DFT results

compound & case & method & remark & lg of the uptake rate on TiN(100) relative to that on Si$_3$N$_4$, at 250 °C & lg of the uptake rate on TiN(100) relative to that on Si$_3$N$_4$, at 350 °C \\
\hline
bare TiN(100) compared with a-Si$_3$N$_4$ terminated by 4.3 NH$_2$ and 4.3 NH groups per nm² & initial uptake of (1-ethyl-1,4-cyclohexadiene)(ethylbenzene)ruthenium after the inhibitor aniline (100 Pa; a full layer wherever it stays), precursor at 10 Pa & transition-state theory on r2SCAN+rVV10 (no better than guessing on published processes) & this method missed its lab check on sticking probabilities; first steps on ideal surfaces, not a film's selectivity; one patch of a glass that a learned potential made; the slab has a lower form; this approach missed its lab check on selectivity; uptake on Si3N4 is rough; uptake on TiN(100) is rough & -43.1 & -36.6 \\